crystal	symmetry	method	formation energy per atom [eV atom⁻¹]
BiScHf2O8	P2	PBEsol	-2.8
Cu2 La2 O1 Zr2	I4/mmm	r2SCAN	-1.0